Crystal, Space group, System, Functional, Result
rhombohedral Ti₂TaMo₂, R3̄m, -, DFT (r2SCAN), atomic volume 16 Å^3/atom
Mg3NiO4, R-3m, start: HSE06, spin-polarised G0W0 from HSE06, separation between the conduction band edge and the lowest unoccupied d level in G₀W₀ starting from HSE06 0.30 eV
proustite (silver thioarsenite), -, -, DFT (r2SCAN), net magnetic moment μ 0.0 Bohr magnetons per atom
wolframite-type nickel molybdate, -, -, hybrid DFT (HSE06), net magnetic moment μ 0.0 Bohr magnetons per atom
Ca5Se4S, Immm, -, the RPA on formation and cohesion (on r2SCAN's orbitals), RPA cohesive energy 4.32 eV/atom; formation energy in the random phase approximation -2.32 eV/atom
V4GaC2, Cmcm, (011) surface, DFT (r2SCAN), E_surf 2.5 J m⁻²
SrCaO2, R-3m, no spin, r2SCAN+rVV10, atomic volume 15 Å^3/atom
triclinic Cu₂Zn₃O₂(AsO₄)₂, P1̄, -, r2SCAN+U+rVV10, shear modulus 40.2 GPa; tensile modulus 104 GPa